Simulation summary

BiSbSe3 (Cc) | r2SCAN (remark: doubtful: it relaxed to a cell whose proportions differ from the given one's by over 8%) | me*: 0.43 m₀
AlCuO8W2 (#3) | LAK | me*: 2.26 m₀
GeSiO4 (I41md), on the lattice of SnSiO4 | LDA | me*: 0.18 m₀
Al2NP (#187) | rev-vdW-DF2 | me*: 0.15 m₀
ZrSiC2 (P63mc) | vdW-DF-cx | me*: 0.46 m₀
Janus SSeSn, +2.4% strain applied along the [11-20] axis | PBE+D3(BJ) | me*: 0.32 m₀
GeO8SiTi2 (#71), (001) biaxial strain, ε = +1% | PBEsol | me*: 0.63 m₀
rhombohedral BaTiO3 (R3m) | PW91 | me*: 0.96 m₀ [experiment: BaTiO3 (P4mm): electron mass = 6.5 m_e]
Sc2Ni2SnTe (R3m) | mBJ (remark: doubtful: the gap is so narrow that the bands may be inverted) | me*: 0.78 m₀
ordered CsCl0.6Br0.4 (#65), +2% [010] uniaxial strain, lateral dimensions fixed | PBEsol | me*: 0.32 m₀
AlGaO3 (#161), (0001) biaxial strain, ε = +0.5% | LDA | me*: 0.35 m₀
Ga3O6Sc (#8) | PBE | me*: 0.29 m₀
GeHfIn4O14Si2 (#8) | PBEsol | me*: 0.34 m₀
indium phosphate (#65) | r2SCAN | me*: 0.27 m₀
ScBiAl2O6 (R3), +2% biaxial strain in the (0001) plane | PBE | me*: 0.64 m₀
sodium molybdate (#227), -0.5% strain applied along the [001] axis | rev-vdW-DF2 (remark: doubtful) | me*: 4.47 m₀